| crystal | theory | Mg height above the topmost atoms of the clean surface [Å] | distance of Mg from the ideal lattice position [Å] | shortest Mg–Si distance [Å] | shortest Mg–W distance [Å] | AIM atomic charge q_Mg [e] | Δr$_{max}$ (host atoms) [Å] |
|---|---|---|---|---|---|---|---|
| single Mg_Si defect 2.5 Å beneath the Si-terminated t-WSi$_2$(112) surface | rev-vdW-DF2 | -2.50 | 0.08 | 2.54 | 2.68 | 1.49 | 0.46 |